## BaVAsO6 in P312, (11-20) surface, 7.5 Å film
HSE results
calculated band-gap energy: 3.27 eV

## AuBaSn, (11-20)-cut slab, about 12 Å thick, with Ge for the outermost Sn
r²SCAN results
calculated band-gap energy: 0.00 eV

## L10 RhV, (101) face, 4.3 Å film
MS-B86bl results
calculated band-gap energy: 0.00 eV

## CuIn$_5$ in #140, (100) face, 7.0 Å film
HSE results
calculated band-gap energy: 0.00 eV

## As$_2$BaIr in #63
HSE results
calculated band-gap energy: 0.00 eV

## ordered PbS0.25Te0.5Se0.25 in C2/m
HSE results
calculated band-gap energy: 0.98 eV

## PbRhSn in #46
rev-vdW-DF2 results
calculated band-gap energy: 0.00 eV

## Al$_3$Nb$_5$, (101)-cut slab, about 11 Å thick, with Zr for the outermost Nb
r²SCAN results
calculated band-gap energy: 0.00 eV

## Li2TeCl6 in P-31m, sheet, 3 layers
HISS+SOC results
calculated band-gap energy: 3.64 eV

## CrIn$_2$S$_4$ in #74
HSE results
calculated band-gap energy: 0.00 eV

## InAlTe2 in R3m
HSE results
calculated band-gap energy: 0.00 eV

## HgMoNiIr in I4/mmm
DFT-LDA results
calculated band-gap energy: 0.00 eV